C₇Ta₆Zr in No. 12, +3% biaxial strain in the (001) plane; PET-MAD-S 1.6 (machine-learned potential); E(ε) − E(0): 28.71 meV/atom; mean in-plane stress (negative in compression): 13.51 GPa
C₃La₂Mo₂ in No. 12, +3% biaxial strain in the (100) plane; optB88-vdW; E(ε) − E(0): 14.71 meV/atom; mean in-plane stress (negative in compression): 4.215 GPa
ordered Al₀.₅Ga₀.₅Te in No. 129, -0.5% biaxial strain in the (001) plane; PET-OMat-S (machine-learned potential); E(ε) − E(0): 0.294 meV/atom; mean in-plane stress (negative in compression): -0.372 GPa
Te₄Zr₅ in No. 87, -1.5% biaxial strain in the (001) plane; CHGNet 0.3.0 (machine-learned potential); E(ε) − E(0): 2.332 meV/atom; mean in-plane stress (negative in compression): -0.979 GPa
CoCu₃Ti₄ in No. 107, -0.8% biaxial strain in the (001) plane; EAM (force field); E(ε) − E(0): 0.395 meV/atom; mean in-plane stress (negative in compression): -0.537 GPa
Cs₂CuKRb₂Sb₂ in No. 166, +2% biaxial strain in the (10-10) plane, other dimensions held; GGA-PBEsol; E(ε) − E(0): 3.336 meV/atom; mean in-plane stress (negative in compression): 0.683 GPa
ordered GeSe₀.₅Te₀.₅, 2D sheet, +0.75% biaxial strain in its plane; DFT-LDA; E(ε) − E(0): 0.989 meV/atom; average in-plane stress σ2D (+ tensile, − compressive): 0.521 N/m
zirconium pentatelluride in No. 63, +0.75% uniaxial strain along [001]; DFT-LDA; E(ε) − E(0): 0.408 meV/atom; uniaxial stress σ (positive in tension): 0.426 GPa
ordered Mg₀.₇₅Cd₀.₂₅F₂ in No. 65, +1.5% biaxial strain in the (100) plane; DFT-LDA; E(ε) − E(0): 3.723 meV/atom; mean in-plane stress (negative in compression): 3.286 GPa
Ca2SnO4 in Pbam, -1.5% biaxial strain in the (010) plane; LAK; E(ε) − E(0): 5.168 meV/atom; mean in-plane stress (negative in compression): -3.703 GPa
KAg3CdC6N6 in P312, +1.5% biaxial strain in the (0001) plane; MACE-MPA-0 (machine-learned potential) (remark: doubtful: it relaxed to a cell whose proportions differ from the given one's by over 8%); E(ε) − E(0): 0.454 meV/atom; mean in-plane stress (negative in compression): 0.220 GPa
Cu₂MoPt₃ in No. 123, +1% biaxial strain in the (001) plane; EAM (force field); E(ε) − E(0): 0.947 meV/atom; mean in-plane stress (negative in compression): 1.082 GPa
stibnite Sb2S3 in Pnma, +1.5% biaxial strain in the (100) plane; MACE-MPA-0+D3(BJ) (machine-learned potential); E(ε) − E(0): 2.598 meV/atom; mean in-plane stress (negative in compression): 1.125 GPa
FeSn2 in I4/mcm, +1.5% shear strain between [100] and [001]; PET-OMat-S (machine-learned potential); E(ε) − E(0): 0.606 meV/atom; shear stress τ: 0.663 GPa
CaZrSiGeO7 in P1, -1.6% biaxial strain in the (001) plane; SG4; E(ε) − E(0): 4.730 meV/atom; mean in-plane stress (negative in compression): -3.415 GPa
Cs₃F₆Rh in No. 12, +2% uniaxial strain along [010], other dimensions held; SevenNet-0 (machine-learned potential); E(ε) − E(0): 1.016 meV/atom; uniaxial stress σ (positive in tension): 0.718 GPa
Nb₃V in No. 63, -2% uniaxial strain along [001]; SevenNet-0 (machine-learned potential); E(ε) − E(0): 1.793 meV/atom; uniaxial stress σ (positive in tension): -1.612 GPa
α-GeSe in Pnma, +1.5% biaxial strain in the (001) plane; r²SCAN+rVV10; E(ε) − E(0): 1.688 meV/atom; mean in-plane stress (negative in compression): 0.755 GPa
Al₃Zr₅ in No. 140, -2.25% uniaxial strain along [001], other dimensions held; r²SCAN; E(ε) − E(0): 6.205 meV/atom; uniaxial stress σ (positive in tension): -4.275 GPa
BaTiSe3 in P63/mmc, +1% uniaxial strain along [0001]; GGA-PBEsol; E(ε) − E(0): 0.622 meV/atom; uniaxial stress σ (positive in tension): 0.889 GPa
cubic antiperovskite Ca3GeO in Pm-3m, +1% biaxial strain in the (001) plane; GGA-PBEsol; E(ε) − E(0): 1.641 meV/atom; mean in-plane stress (negative in compression): 1.419 GPa
C₅FeO₅ in No. 15, +2.4% biaxial strain in the (100) plane; rVV10; E(ε) − E(0): 0.995 meV/atom; mean in-plane stress (negative in compression): 0.408 GPa
V8Zn in I4/mmm, +1% uniaxial strain along [100], other dimensions held; GGA-PBEsol; E(ε) − E(0): 0.651 meV/atom; uniaxial stress σ (positive in tension): 2.032 GPa
PbSeSnTe in No. 99, -3% uniaxial strain along [001]; PET-MAD-S 1.6 (machine-learned potential); E(ε) − E(0): 8.365 meV/atom; uniaxial stress σ (positive in tension): -2.573 GPa
ordered Si₀.₅Sn₀.₅ in No. 164, +2% uniaxial strain along [11-20]; HSE; E(ε) − E(0): 3.779 meV/atom; uniaxial stress σ (positive in tension): 2.237 GPa
As₂Ba₃In₂P₂ in No. 8, +1.5% biaxial strain in the (001) plane; r²SCAN; E(ε) − E(0): 3.017 meV/atom; mean in-plane stress (negative in compression): 1.094 GPa
InPaRu₂ in No. 225, +1.6% biaxial strain in the (001) plane, other dimensions held; PET-MAD-S 1.6 (machine-learned potential); E(ε) − E(0): 9.181 meV/atom; mean in-plane stress (negative in compression): 4.855 GPa
ordered LaZnAl₀.₇₅In₀.₂₅ in No. 6, -1.5% uniaxial strain along [100]; CHGNet 0.3.0 (machine-learned potential); E(ε) − E(0): 0.315 meV/atom; uniaxial stress σ (positive in tension): -0.281 GPa
AgB₂LiS₄ in No. 82, +3.38% shear strain between [110] and [001]; PET-MAD-S 1.6+D3(BJ) (machine-learned potential); E(ε) − E(0): 2.516 meV/atom; shear stress τ: 1.572 GPa
scheelite-type calcium tungstate, +3% uniaxial strain along [001], other dimensions held; r²SCAN; E(ε) − E(0): 3.997 meV/atom; uniaxial stress σ (positive in tension): 3.619 GPa
SiSb4Te7 in P-3m1, +1.2% biaxial strain in the (0001) plane; r²SCAN+rVV10; E(ε) − E(0): 2.184 meV/atom; mean in-plane stress (negative in compression): 0.926 GPa
Ca₄O₅S₃Sn₂ in No. 6, +1% biaxial strain in the (001) plane; GGA-PBEsol; E(ε) − E(0): 1.378 meV/atom; mean in-plane stress (negative in compression): 1.423 GPa